orthorhombic H₂CrO₂ (Cmc2₁, no. 36), 2D form, 1 layer
functional: rVV10
remark: not the ground state
electron affinity (EA): 2.6 eV

orthorhombic TaMoCo₆ (Amm2, no. 38)
functional: GGA-PBE
remark: doubtful
net magnetic moment μ: 0.2 μB per atom

HfSn₃S₆Se₂, 2D form
functional: r2SCAN meta-GGA
IP: 6.6 eV

rhombohedral B₂O₃ (R3̄c, no. 167), 2D form, 2 layers
functional: DFT-LDA
average electron effective mass: 0.56 m_e

delta-Pd₂Al₃, Al_{Pd}× center, 30-atom cell, Pd-rich
functional: r2SCAN meta-GGA
remark: doubtful: it includes the strain energy of another functional's geometry
formation energy E_f: 3.4 eV

Cu3Se2 (P-421m), (100) surface, 12.8 Å film
functional: r2SCAN meta-GGA
mean density of states in a window of roughly ±0.2 eV centred on E_F: 0.724 states/eV per atom

Sb₆SSe₄Te₄, Si_{Sb} center (site 3 of 4) in a sheet, 5.56% Si
functional: HSE06 hybrid DFT
remark: doubtful
IP: 5.1 eV

monoclinic Bi₂IBr (C2/m, no. 12)
functional: r2SCAN meta-GGA
remark: doubtful: it includes the strain energy of another functional's geometry
ΔH_mix relative to BiI (C2/m) and BiBr (C2/m): 1.778 meV atom⁻¹

orthorhombic Pb₄Ti₂Sb₂O₁₃ (Imm2, no. 44), V_{Sb}× center, 42-atom cell
functional: GGA-PBE
remark: doubtful
net spin magnetic moment per cell: 0.962 μB

trigonal W₂S₃Se (P3m1, no. 156), Se_{W}× center (next to 6 S), 24-atom cell
functional: r2SCAN+D3(BJ)
mean radial shift ⟨Δr⟩ of the defect's first neighbours (negative if inward): 0.076 Å
largest displacement magnitude among host-lattice atoms: 0.122 Å

tetragonal ScAlN₂ (P4/mmm, no. 123), (110) slab, 4.3 Å film
functional: GGA-PBE
electron affinity (EA): 2.5 eV

Pb2HfZrO6 (P4mm)
functional: SevenNet-0 (machine-learned potential)
ΔH_mix relative to PbHfO₃ (P4mm) and PbZrO₃ (P4mm): 0.772 meV atom⁻¹

trigonal HfTeSe (P3m1, no. 156)
functional: PBE+D3(BJ)
cell parameter a: 3.791 Å
length of lattice vector c: 6.379 Å

Cs2S3 (Cmc21), (100) surface, 7.6 Å film
functional: DFT-LDA
IP: 4.3 eV

rhombohedral SrCaScRuO₆ (R3, no. 146)
functional: GGA-PBE
net magnetic moment μ: 0.3 μB per atom

orthorhombic Mg₅ZnO₆ (Cmmm, no. 65), (010) slab, 12.7 Å film
functional: DFT-LDA
remark: doubtful: it includes the strain energy of another functional's geometry
surface energy: 1.2 J/m^2